Crystal & Symmetry & Functional & Slack-model lattice thermal conductivity κ_L at room temperature [W/m-K] \\
\hline
BaMgTe₂ & Pnma, no. 62 & Slack's formula on r2SCAN+rVV10's elastic constants & 1.7 \\
LiVOF₃ & P2₁, no. 4 & Slack's formula on r2SCAN+U's elastic constants & 4.8 \\